{"compound": "a-HfO2 with a surface OH coverage of 6.7 per nm²", "system": "reaction O-H* + Mo(cht)(CO)3 → O-Mo(CO)3(cht·H)* (Mo(cht)(CO)3 = tricarbonyl(cycloheptatriene)molybdenum), 1.19 nm² surface unit cell, gas-phase pressure of 10 Pa", "method": "transition-state theory on r2SCAN+rVV10", "remark": "this method missed its lab check on sticking probabilities; a higher saddle may lie on the way; a lower path may exist; one patch of a glass that a learned potential made; the product can fall back, so it assumes a further step that takes 1 s; with estimated vibrations", "log10 of the net rate per site in s⁻¹, ignoring competing reactions (150 °C)": -8.2, "log10 of the net rate per site in s⁻¹, ignoring competing reactions (250 °C)": -9.7, "log10 of the net rate per site in s⁻¹, ignoring competing reactions (350 °C)": -10.8, "log10 of the net rate per site in s⁻¹, ignoring competing reactions (450 °C)": -11.5}